DFT results

SrCu<sub>3</sub>Ge<sub>4</sub>O<sub>12</sub> (Im-3)
functional: r2SCAN+U
atomic volume: 9.6 Å³ per atom

NaZnSnSb (P21), (100) surface
functional: r²SCAN
surface energy: 0.38 J m⁻²